compound & system & functional & remark & E$_{rxn}$ to fully separated products [eV] & ΔE(ads. products), pre-desorption reaction energy [eV] & ΔE$_{des}$ of the gaseous product [eV] \\
\hline
pristine Rh(111) surface & reaction Cl* + SiMe3* → SiMe3Cl (ligand's removal by a reducing agent's fragment; following SiMe3Cl → SiMe3* + Cl*; the grafted Si is bonded to one Rh of the surface), A = 0.99 nm² per surface cell & RPBE//r²SCAN+rVV10 & not checked against measurements; its electronic state is in doubt; r2SCAN+rVV10's magnetism here may be an artefact & -0.05 & 0.35 & -0.40 \\
otherwise H-covered Ge(001)-2×1 & reaction BCl2* + H* → BCl* + HCl(g) (elimination from an adsorbed fragment; the group's Cl leaves with the other site's H, and its B atom bonds to that site) at the two atoms of one dimer (Ge-BCl2 and Ge-H), 2.56 nm² cell & HSE06-D3(BJ)//r²SCAN+rVV10 & not checked against measurements; other bonds change too & 2.39 & 2.11 & 0.28 \\